r2SCAN gives an O atom (bonded to 3 Ga; 3.03 Å from the defect) at an O vacancy holding one H (charge +1; as H on metal; the missing O was bonded to 3 Ga; nearest metals Ga at 1.9 Å, Ga at 2.2 Å, Ga at 2.5 Å, Ga at 3.4 Å and Ga at 3.4 Å) in amorphous indium-gallium oxide (1:5 In:Ga) (remark: such values missed their lab check; a learned potential made the glass; includes a lasting rearrangement of the glass) a ¹⁷O C_Q of 4.89 MHz and an EFG tensor asymmetry of 0.46.
HSE06 on r2SCAN geometries gives an O atom (bonded to 2 In and 2 Zn; to 1 In and 3 Zn without the defect; 2.98 Å from the defect) at interstitial H (charge -1; as H on metal; nearest metals Zn at 1.6 Å, Zn at 1.7 Å, In at 2.9 Å, In at 3.3 Å and Zn at 3.6 Å) in amorphous In-Zn oxide (In:Zn = 2:1) (remark: such values missed their lab check; a learned potential made the glass; usually not the lowest form at this charge; includes a lasting rearrangement of the glass; the sign means little, as η is near 1) a ¹⁷O C_Q of -2.08 MHz.
r2SCAN predicts that an O atom (bonded to 1 In and 3 Zn; 2.76 Å from the defect) at interstitial H (charge +1; as a hydroxyl; nearest metals Zn at 2.4 Å, Zn at 2.4 Å, Zn at 2.5 Å, In at 2.8 Å and Ga at 2.8 Å) in non-crystalline In–Ga–Zn oxide with [In]:[Ga]:[Zn] = 1:3:6 (remark: such values missed their lab check; a learned potential made the glass; includes a lasting rearrangement of the glass) has a ¹⁷O C_Q of -2.21 MHz and an EFG tensor asymmetry of 0.51.
r2SCAN gives an O atom (bonded to 3 Ga; 2.51 Å from the defect) at an O vacancy (charge +2; the missing O was bonded to 3 Ga; nearest metals Ga at 2.2 Å, Ga at 2.3 Å, Ga at 2.4 Å, Ga at 2.9 Å and Ga at 3.3 Å) in amorphous gallium-zinc oxide (5:1 Ga:Zn) (remark: such values missed their lab check; a learned potential made the glass) a ¹⁷O C_Q of 6.37 MHz and an EFG tensor asymmetry of 0.44.
HSE06 on r2SCAN geometries predicts that an O atom (bonded to 3 In and 1 Zn; 3.13 Å from the defect) at an O vacancy with one H 2.2 Å away (charge -1; as H on metal; the missing O was bonded to 1 In, 1 Ga and 1 Zn; the metals nearest to the vacant site are In at 1.6 Å, Ga at 1.7 Å, Zn at 2.5 Å, Zn at 2.7 Å and Ga at 3.7 Å) in amorphous InGaZnO4 (remark: such values missed their lab check; a learned potential made the glass; metals trap two of the electrons, and in HSE06 such forms are almost never as stable as charge +1; the sign means little, as η is near 1) has a ¹⁷O C_Q of -2.68 MHz.
r2SCAN gives an O atom (bonded to 4 Zn; 3.02 Å from the defect) at an O vacancy (charge 0; the missing O was bonded to 4 Zn; nearest metals Zn at 1.6 Å, Zn at 1.7 Å, Zn at 1.8 Å, Zn at 2.5 Å and In at 3.0 Å) in amorphous In-Zn oxide (In:Zn = 1:5) (remark: such values missed their lab check; a learned potential made the glass; it may ionize in a larger cell) a ¹⁷O C_Q of 1.64 MHz and an EFG tensor asymmetry of 0.14.
r2SCAN predicts that an O atom (bonded to 2 In, 1 Ga and 1 Zn; 2.93 Å from the defect) at an O vacancy (charge 0; the missing O was bonded to 2 In, 1 Ga and 1 Zn; nearest metals In at 1.8 Å, Zn at 1.9 Å, In at 2.3 Å, Zn at 3.2 Å and Ga at 3.2 Å) in non-crystalline In–Ga–Zn oxide with [In]:[Ga]:[Zn] = 1:3:2 (remark: such values missed their lab check; a learned potential made the glass; includes a lasting rearrangement of the glass) has a ¹⁷O C_Q of 2.47 MHz and an EFG tensor asymmetry of 0.69.
r2SCAN with semicore states gives an O atom (bonded to 2 In and 1 Ga at 1.81 to 2.17 Å) in amorphous In-Ga-Zn oxide (In:Ga:Zn = 2:1:1) (defect-free, quenched sample 8) (remark: such values missed their lab check; a learned potential made the glass) a ¹⁷O C_Q of 4.64 MHz.
r2SCAN gives an O atom (bonded to 1 In, 1 Ga and 1 Zn; 3.23 Å from the defect) at interstitial H (charge -1; as a hydroxyl; nearest metals Ga at 2.5 Å, In at 2.7 Å, In at 2.8 Å, In at 3.0 Å and Ga at 3.0 Å) in non-crystalline In–Ga–Zn oxide with [In]:[Ga]:[Zn] = 2:3:1 (remark: such values missed their lab check; a learned potential made the glass; it may ionize in a larger cell; metals trap two of the electrons, and in HSE06 such forms are almost never as stable as charge +1) a ¹⁷O C_Q of 4.21 MHz and an EFG tensor asymmetry of 0.51.
r2SCAN predicts that an O atom (bonded to 2 In and 2 Ga; 3.18 Å from the defect) at an O vacancy holding one H (charge -1; as H on metal; the missing O was bonded to 3 Ga; nearest metals Ga at 1.6 Å, In at 2.2 Å, Ga at 2.3 Å, Ga at 2.9 Å and Ga at 3.4 Å) in amorphous indium-gallium oxide (1:2 In:Ga) (remark: such values missed their lab check; a learned potential made the glass; metals trap two of the electrons, and in HSE06 such forms are almost never as stable as charge +1) has a ¹⁷O C_Q of 1.70 MHz and an EFG tensor asymmetry of 0.77.
r2SCAN predicts that an O atom (bonded to 2 In and 1 Ga; 3.39 Å from the defect) at an O vacancy (charge +2; the missing O was bonded to 2 In and 1 Ga; nearest metals Ga at 1.9 Å, In at 2.5 Å, In at 2.8 Å, In at 3.2 Å and In at 3.6 Å) in amorphous In-Ga oxide (In:Ga = 2:1) (remark: such values missed their lab check; a learned potential made the glass; includes a lasting rearrangement of the glass) has a ¹⁷O C_Q of 5.26 MHz and an EFG tensor asymmetry of 0.56.
LAK on r2SCAN geometries predicts that an O atom (bonded to 1 Ga and 3 Zn; 2.86 Å from the defect) at an O vacancy holding one H (charge +1; as H on metal; the missing O was bonded to 1 Ga and 2 Zn; nearest metals Zn at 1.7 Å, Zn at 1.9 Å, Ga at 2.4 Å, Zn at 2.8 Å and Zn at 2.8 Å) in amorphous gallium-zinc oxide (1:5 Ga:Zn) (remark: such values missed their lab check; a learned potential made the glass) has a ¹⁷O C_Q of -3.11 MHz.
LAK on r2SCAN geometries gives an O atom (bonded to 1 In, 1 Ga and 2 Zn; to 1 Ga and 3 Zn without the defect; 2.77 Å from the defect) at interstitial H (charge -1; as H on metal; nearest metals Zn at 1.6 Å, Zn at 1.7 Å, Ga at 3.0 Å, Ga at 3.1 Å and Zn at 3.6 Å) in amorphous In-Ga-Zn oxide (In:Ga:Zn = 1:1:4) (remark: such values missed their lab check; a learned potential made the glass; usually not the lowest form at this charge) a ¹⁷O C_Q of -3.13 MHz.
LAK on r2SCAN geometries gives an O atom (bonded to 2 In and 1 Ga; to 1 In and 2 Ga without the defect; 2.14 Å from the defect) at an O vacancy (charge +2; the missing O was bonded to 3 In and 1 Ga; nearest metals In at 2.1 Å, Ga at 2.2 Å, In at 2.3 Å, In at 2.6 Å and Ga at 3.4 Å) in amorphous indium-gallium oxide (1:1 In:Ga) (remark: such values missed their lab check; a learned potential made the glass; the sign means little, as η is near 1) a ¹⁷O C_Q of -5.77 MHz.
LAK on r2SCAN geometries predicts that an O atom (bonded to 1 In, 1 Ga and 1 Zn; 2.90 Å from the defect) at an O vacancy (charge 0; the missing O was bonded to 3 In and 1 Zn; nearest metals Zn at 1.9 Å, In at 1.9 Å, In at 2.1 Å, In at 2.3 Å and Ga at 3.3 Å) in non-crystalline In–Ga–Zn oxide with [In]:[Ga]:[Zn] = 2:1:3 (remark: such values missed their lab check; a learned potential made the glass) has a ¹⁷O C_Q of 4.43 MHz.
HSE06 on r2SCAN geometries gives an O atom (bonded to 2 Ga and 1 Zn; 2.86 Å from the defect) at an O vacancy holding one H (charge -1; as H on metal; the missing O was bonded to 2 Ga and 1 Zn; nearest metals Ga at 1.2 Å, Ga at 1.8 Å, Zn at 2.1 Å, Ga at 3.4 Å and Ga at 3.7 Å) in amorphous gallium-zinc oxide (1:1 Ga:Zn) (remark: such values missed their lab check; a learned potential made the glass; metals trap two of the electrons) a ¹⁷O C_Q of 5.30 MHz.